DFT results

compound & space group & system & method & remark & result \\
\hline
B3GaN2P2 & - & two-dimensional crystal, uniaxial ΔL/L0 = -1% along the in-plane direction orthogonal to a shortest lattice vector & GW (G0W0 from r2SCAN) & - & calculated band gap 3.31 eV \\
beta-Br3CsPb & - & - & r2SCANh & - & calculated band gap 2.71 eV \\
Cd5S2Se2Te & No. 1 & - & HSE06 & - & mh* (harmonic average over directions) 0.332 mₑ \\
GaPdZn2Zr8 & No. 89 & - & PET-OMat-S (machine-learned potential) & without LO-TO splitting & highest phonon wavenumber at q = 0 (without LO–TO splitting) 246 cm-1 \\